Calculations on Zr<sub>2</sub>WV<sub>3</sub> in R-3m, rhombohedral with hybrid DFT (HSE06) (remark: without LO-TO splitting) yield a top optical phonon of 268 cm⁻¹.
Calculations on MgYIr<sub>4</sub> in F-43m, cubic with PET-MAD-S 1.6 (machine-learned potential) (remark: without LO-TO splitting) yield a top optical phonon of 247 cm⁻¹.
Calculations on Cd<sub>4</sub>Hg<sub>3</sub>S<sub>6</sub>Se in R3m, rhombohedral (at 4 GPa) with HISS+SOC yield a volume of 24.2 Å³ per atom.
Calculations on Al<sub>2</sub>Si in P-3m1, trigonal with HSE06+D3(BJ) yield a lowest optical phonon at the zone centre (negative if imaginary) of 217.2 cm⁻¹.
Calculations on Mg<sub>2</sub>ScZrAu<sub>2</sub>In<sub>2</sub> in P-4m2, tetragonal with DFT (r2SCAN) yield a volume of 20.0 Å³ per atom.
With PET-OMAD-S (machine-learned potential), we obtain for BaPtSe in P6<sub>3</sub>/mmc, hexagonal an elastic constant C44 of 28.82 GPa, a Poisson's ratio (Hill average) of 0.312, a longitudinal speed of sound in a polycrystal of 3.450 km/s, a transverse speed of sound in a polycrystal of 1.804 km/s and an elastic Debye temperature of 205.8 K.
With DFT (PBEsol), we obtain for Be<sub>2</sub>Al<sub>2</sub>Si<sub>2</sub>P<sub>5</sub>N in P1, triclinic (-3.6% uniaxial strain along [100]) an energy relative to the unstrained cell of 10.94 meV/atom and a uniaxial stress, positive in tension of -6.122 GPa.
With HISS, we obtain for TaZnGaMg in I-4m2, tetragonal a bulk modulus of 114 GPa.
With PBEsol+DMFT, we obtain for Ti<sub>2</sub>AlN MAX phase (+1% biaxial strain in the (0001) plane) a largest lasting moment of a d shell in the paramagnet of 0.078 μB, a largest instantaneous moment of a d shell of 1.554 μB and a mass enhancement of the quasiparticles of 1.166.
With r2SCAN+D3(BJ), we obtain for Zr<sub>2</sub>TaIr in Cmmm, orthorhombic a volume of 18.7 Å³ per atom.
Calculations on LiLuS2 in I41/amd with SCAN yield a hole mass (harmonic mean over directions) of 0.559 m_e.
Calculations on NaBHfO<sub>4</sub> in I-4, tetragonal (on the lattice of NaBTiO4) with DFT (PBEsol) (remark: without LO-TO splitting) yield a top optical phonon of 939 cm⁻¹.
Calculations on SrCaSb<sub>4</sub> in P-1, triclinic with DFT (r2SCAN) yield a volume of 31.1 Å³ per atom.
Calculations on Ag2GeTe2S in Cmc21 (at 2 GPa) with hybrid DFT (HSE06) yield a calculated smallest direct gap of 1.016 eV.
Calculations on Cs<sub>2</sub>N<sub>3</sub>Br in P4/mbm, tetragonal with DFT (PBEsol) yield a bulk modulus of 16 GPa.
Calculations on I2Br in C2 with DFT (LDA) (remark: doubtful: it relaxed to a cell whose proportions differ from the given one's by over 8%) yield a calculated band gap of 0.99 eV.
With DFT (LDA), we obtain for Ir<sub>4</sub>Pt in I4/m, tetragonal a volume of 14.0 Å³ per atom.
With r2SCAN+D3(BJ), we obtain for TiTa2VC3 in R3m a density of states within about 0.2 eV of the Fermi level of 0.616 states/eV per atom.
Calculations on TiAu2Cd in Fm-3m with rev-vdW-DF2 (remark: doubtful: it includes the strain energy of another functional's geometry) yield an energy of formation of -0.31 eV per atom.
Calculations on RbCdClBr<sub>2</sub> in P2<sub>1</sub>/m, monoclinic (-1.5% biaxial strain in the (001) plane) with DFT (LDA) yield an energy relative to the unstrained cell of 1.265 meV/atom and a mean in-plane stress, positive in tension of -0.460 GPa.
With DFT (LDA), we obtain for V<sub>2</sub>Sn in I4/mmm, tetragonal an energy of formation of -0.12 eV per atom.
Calculations on Ni2Sn3 in P-3m1 with DFT (PBEsol) yield an energy of formation of -0.11 eV per atom.
Calculations on ZrOHI in R-3m, rhombohedral (at 4 GPa) with PET-OMAD-S+D3(BJ) (machine-learned potential) yield a lowest optical phonon at the zone centre (negative if imaginary) of 64.35 cm⁻¹.
With MACE-MPA-0 (machine-learned potential), we obtain for Na3EuBi2S6 in C2/m (remark: without LO-TO splitting) a top optical phonon of 229 cm⁻¹.